When Cl diffusion along the Σ3 (112)[1-10] symmetric tilt grain boundary in bcc W is calculated with RPBE (remark: the same calculation in r2SCAN missed its lab check; metastable, as the host can rebuild around the defect), the migration barrier of the Cl interstitial or interstitialcy (along [1-10]) is 1.43 eV and the migration barrier of the Cl interstitial or interstitialcy (along [11-1]) is 1.26 eV.